Computed values

cubic LiCu₃HfSe₄ [P4̄3m] was studied in r2SCAN, where its calculated smallest direct gap including spin–orbit coupling (SOC) equals 1.98 eV.
Within r²SCAN+rVV10, K6PbBr8 [R-3] is found to have a calculated smallest direct gap including spin–orbit coupling (SOC) of 3.64 eV.
monoclinic MgN₂I₂ [C2/m] was studied in r²SCAN+rVV10, where its calculated smallest direct gap including spin–orbit coupling (SOC) equals 4.29 eV.
monoclinic RbK₃Au₂Sb₂ [Pm] was studied in r²SCAN+rVV10, where its calculated smallest direct gap including spin–orbit coupling (SOC) equals 1.16 eV.
rhombohedral KTl(BH₄)₂ [R3̄m] was studied in r2SCAN, where its calculated smallest direct gap including spin–orbit coupling (SOC) equals 4.60 eV.
Within r²SCAN+rVV10, monoclinic PbAcO₂I [P2₁/m] is found to have a calculated smallest direct gap including spin–orbit coupling (SOC) of 3.23 eV.
orthorhombic NaSrInI₄ [Imma] was studied in r²SCAN+rVV10, where its calculated smallest direct gap including spin–orbit coupling (SOC) equals 3.13 eV.
Within r²SCAN+rVV10, RbHgInI2 [C2/m] is found to have a calculated smallest direct gap including spin–orbit coupling (SOC) of 1.74 eV.
tetragonal Na₂Mg₂SbP [P4mm] was studied in r2SCAN, where its calculated smallest direct gap including spin–orbit coupling (SOC) equals 1.22 eV.
Within r²SCAN+rVV10, rhombohedral NaPb₂InI₆ [R3] is found to have a calculated smallest direct gap including spin–orbit coupling (SOC) of 1.27 eV.
orthorhombic Tl₂Ni₃S₄ [Fmmm] was studied in r2SCAN, where its calculated smallest direct gap including spin–orbit coupling (SOC) equals 0.66 eV.
Within r²SCAN+rVV10, monoclinic Rb₃KIn₂I₆ [C2/m] is found to have a calculated smallest direct gap including spin–orbit coupling (SOC) of 2.97 eV.
triclinic C₁₂H₁₂HgI₂N₂ [P1̄] was studied in r²SCAN+rVV10, where its calculated smallest direct gap including spin–orbit coupling (SOC) equals 2.41 eV.
Within r²SCAN+rVV10, RbTlGeOSeS [C2/m] is found to have a calculated smallest direct gap including spin–orbit coupling (SOC) of 2.25 eV.
Within r2SCAN, monoclinic TlCdO(AsO₄) [C2/c] is found to have a calculated smallest direct gap including spin–orbit coupling (SOC) of 1.46 eV.
orthorhombic Ba₃Pb₂(BO₃)₃Br [C222₁] was studied in r2SCAN, where its calculated smallest direct gap including spin–orbit coupling (SOC) equals 3.19 eV.
P2I2O9 [Cc] was studied in r2SCAN, where its calculated smallest direct gap including spin–orbit coupling (SOC) equals 3.05 eV.
Within r²SCAN+rVV10, rhombohedral Rb₂K₂ZnBi₂ [R3̄m] is found to have a calculated smallest direct gap including spin–orbit coupling (SOC) of 0.47 eV.
orthorhombic Te₂SO₄F₆ [P2₁2₁2₁] was studied in r2SCAN, where its calculated smallest direct gap including spin–orbit coupling (SOC) equals 4.59 eV.
trigonal Ra₃Y₂MoO₉ [P3̄m1] was studied in r2SCAN, where its calculated smallest direct gap including spin–orbit coupling (SOC) equals 2.32 eV.
tetragonal Ac₂ZnTiO₆ [P4mm] was studied in r2SCAN, where its calculated smallest direct gap including spin–orbit coupling (SOC) equals 2.98 eV.
Within r²SCAN+rVV10, trigonal Cs₃IBr₂ [P3̄m1] is found to have a calculated smallest direct gap including spin–orbit coupling (SOC) of 4.09 eV.
Within r²SCAN+rVV10, trigonal KSbTeSe [P3m1] is found to have a calculated smallest direct gap including spin–orbit coupling (SOC) of 1.33 eV.
monoclinic Sr₃UO₆ [P2₁/c] was studied in r2SCAN, where its calculated smallest direct gap including spin–orbit coupling (SOC) equals 2.20 eV.